DFT results

Calculations on Ca1 O2 S1 [Aea2] with BLYP (remark: doubtful: it includes the strain energy of another functional's geometry) yield an enthalpy of mixing ΔH_mix from the Aea2 end members CaO3 and CaS3 of -520.2 meV per atom.